Computed values

With r2SCAN, we obtain for an O atom (bonded to 2 In and 1 Ga at 1.82 to 2.16 Å) in am-InGaZnO4 (pristine structure from quench run 2) (remark: such values missed their lab check; a learned potential made the glass) a C_Q(¹⁷O) of 3.72 MHz and an electric field gradient asymmetry parameter of 0.88.
With HSE06 on r2SCAN geometries, we obtain for an O atom (bonded to 1 In and 3 Zn; 3.04 Å from the defect) at interstitial H (charge -1; as a hydroxyl; nearest metals Zn at 2.2 Å, Zn at 2.4 Å, Zn at 2.4 Å, Zn at 2.4 Å and Zn at 2.4 Å) in amorphous In-Zn-O with In:Zn = 1:3 (remark: such values missed their lab check; a learned potential made the glass; it may ionize in a larger cell; metals trap two of the electrons, and in HSE06 such forms are almost never as stable as charge +1) a C_Q(¹⁷O) of 1.60 MHz.